Calculated properties

HISS run on C on Si's site near the interface of nitrided SiO2 on the polar faces of 4H-SiC, Si-face 4H-SiC(0001)/nitrided SiO2 interface 1, 3.2 Å on the 4H-SiC side (remark: one site in one model; shallow levels aren't counted) finished: stable charge state q at E_F = E_V (4H-SiC) = 1 e, stable charge q for a Fermi energy at the 4H-SiC conduction-band edge = -1 e